Calculated properties

At the DFT-PBEsol level, PtAu (R-3m) shows a density of states within about 0.2 eV of the Fermi level of 0.606 states/eV per atom, a mean Fermi velocity of 6.312 10⁵ m/s, a shear modulus (Hill average) of 53.54 GPa, a Young's modulus (Hill average) of 149.1 GPa, an elastic constant C11 of 337.1 GPa and an elastic constant C12 of 183.1 GPa.
According to DFT-r2SCAN, TaWCN (Pmm2) (+3% uniaxial strain along [001], other dimensions held) has a density of states within about 0.2 eV of the Fermi level of 0.090 states/eV per atom.
According to DFT (LDA), ReMn5Pt2 (P4/mmm) has a density of states within about 0.2 eV of the Fermi level of 0.774 states/eV per atom, a spin polarisation near the Fermi level of -9.68 % and a largest spin moment on one atom of 2.827 μB.
At the DFT-PBE level, Ti2NbCN2 (P3m1) shows a density of states within about 0.2 eV of the Fermi level of 0.397 states/eV per atom, a Drude plasma energy (mean over directions) of 6.088 eV, a Drude plasma energy (in the basal plane) of 6.130 eV, a Drude plasma energy (along c) of 6.001 eV, a resistivity times mean free path, ρλ (mean over directions) of 8.645 10⁻¹⁶ Ω m² and a resistivity times mean free path, ρλ (in the basal plane) of 8.498 10⁻¹⁶ Ω m².
According to r2SCAN+SOC, Cu3GaN (Pm-3m) (at 7.5 GPa) has a density of states within about 0.2 eV of the Fermi level of 0.352 states/eV per atom.
According to DFT-r2SCAN, ordered Hf0.25Ti0.75Si (Pmmm) has a density of states within about 0.2 eV of the Fermi level of 0.501 states/eV per atom.
At the MS2 level, a two-dimensional crystal of CuBr2 shows a density of states within about 0.2 eV of the Fermi level of 1.066 states/eV per atom, a spin polarisation near the Fermi level of -99.97 % and a largest spin moment on one atom of 0.519 μB.
According to optB88-vdW, WMoN2 (P-3m1) (+1% uniaxial strain along [0001]) has a density of states within about 0.2 eV of the Fermi level of 0.477 states/eV per atom, a mean Fermi velocity of 6.917 10⁵ m/s, an energy relative to the unstrained cell of 1.894 meV/atom and a uniaxial stress, positive in tension of 6.013 GPa.
According to DFT-PBEsol, Cu3Au-type Ni3Pt has a density of states within about 0.2 eV of the Fermi level of 1.609 states/eV per atom, a mean Fermi velocity of 2.583 10⁵ m/s, a spin polarisation near the Fermi level of -62.65 % and a largest spin moment on one atom of 0.724 μB.
According to MS2, BiSbTe3 (Immm) has a density of states within about 0.2 eV of the Fermi level of 0.652 states/eV per atom.
According to DFT-r2SCAN, TiNbMo2 (Imm2) (+2.4% biaxial strain in the (001) plane) has a density of states within about 0.2 eV of the Fermi level of 0.904 states/eV per atom.
At the revTPSS level, RuTaCN (P63mc) (on the lattice of RuMoCN) shows a density of states within about 0.2 eV of the Fermi level of 0.650 states/eV per atom.
According to AM05, LaZn2 (Imma) (-0.8% biaxial strain in the (001) plane) has a density of states within about 0.2 eV of the Fermi level of 0.850 states/eV per atom.
At the DFT-r2SCAN level, a sheet of MoReS2Se2 (+1.5% biaxial strain in its plane) shows a density of states within about 0.2 eV of the Fermi level of 0.496 states/eV per atom.
According to r2SCAN+rVV10, WReS4 (P-6m2) has a density of states within about 0.2 eV of the Fermi level of 0.565 states/eV per atom.
At the PW91 level, VTiCN (P4/mmm) (+1% uniaxial strain along [001]) shows a density of states within about 0.2 eV of the Fermi level of 0.545 states/eV per atom and a mean Fermi velocity of 4.809 10⁵ m/s.
At the DFT-r2SCAN level, a sheet of TiSTe (+1% uniaxial strain along a shortest lattice vector) (remark: doubtful) shows a density of states within about 0.2 eV of the Fermi level of 0.264 states/eV per atom.
According to DFT-PBEsol, Ni3Au2Cd3 (Pmmm) (+0.8% biaxial strain in the (001) plane) (remark: doubtful) has a density of states within about 0.2 eV of the Fermi level of 0.422 states/eV per atom.
At the DFT-PBE level, Zr3Nb3SnSb (R3) shows a density of states within about 0.2 eV of the Fermi level of 1.355 states/eV per atom.
According to LAK, ordered NbAs0.5P0.5 (Imm2) (-2.25% biaxial strain in the (001) plane, other dimensions held) has a density of states within about 0.2 eV of the Fermi level of 0.142 states/eV per atom.
According to PBEsol+D3(BJ), MgCuPBr (P4/mmm) (on the lattice of MgCuAsBr) has a density of states within about 0.2 eV of the Fermi level of 0.666 states/eV per atom and a mean Fermi velocity of 3.950 10⁵ m/s.
At the DFT-r2SCAN level, CsKMoF6 (F-43m) (+2.4% uniaxial strain along [111]) shows a density of states within about 0.2 eV of the Fermi level of 0.822 states/eV per atom, a spin polarisation near the Fermi level of 100 % and a largest spin moment on one atom of 1.729 μB.
At the DFT-PBEsol level, YTiSi (P4/nmm) shows a density of states within about 0.2 eV of the Fermi level of 1.072 states/eV per atom.
According to DFT-PBEsol, TaVSe5 (I4mm) has a density of states within about 0.2 eV of the Fermi level of 0.663 states/eV per atom and a spin polarisation near the Fermi level of 3.34 %.